Simulation summary

With rev-vdW-DF2, we obtain for the reaction Sc(MeCp)2* → Sc(MeCp)* + (MeCp)* on Al/Sc-terminated Al3Sc(111) (remark: DFT didn't follow the whole path) a length of the breaking Sc-C bond in the transition state of 4.23 Å, a ν‡ (magnitude of the imaginary frequency, fixed slab) of 43 1/cm, a q_ads(TS), net Bader charge of 0.16 e and a ΔE_ZPE‡ for the forward reaction of 0.00 eV.